Compound & Symmetry & Case & Method & Theoretical smallest direct gap [eV] \\
\hline
ZnInSiN$_{3}$ & No. 9 & with the lattice vectors of ZnInGeN$_{3}$ & r2SCAN meta-GGA & 1.986 \\